DFT results

TaScBa<sub>2</sub>O<sub>6</sub> [P4/mmm] (-1.5% uniaxial strain along [001]) was studied in DFT (LDA), where its average volume per atom equals 13.4 Å^3/atom.